compound & symmetry & theory & remark & energy of mixing from ZrTe3 and TiTe3 in the P21/m structure [meV/atom] \\
\hline
ordered Zr$_{0.5}$Ti$_{0.5}$Te$_{3}$ & Pm & HISS & doubtful: it includes the strain energy of another functional's geometry & 5.292 \\